Computed values

Formula; Symmetry; System; Theory; Remark; Formation energy [eV]
monoclinic AlB5P5As; Pm, #6; V_P^0 (site 3 of 5), 24-atom cell, from the pure elements; r2SCAN; doubtful: the cell, or its vacuum, may be too small for this result; 4.32
monoclinic In4Ga2As3Sb3; Pm, #6; V_As^0 (site 3 of 3), 24-atom cell, from the pure elements; GAM; doubtful: it includes the strain energy of another functional's geometry; 1.72